Computed values

compound, symmetry, theory, electronic dielectric constant calculated with PBEsol
RbPd2Se3, R-3m, "PBEsol, on the structure from r2SCAN+rVV10", 11.97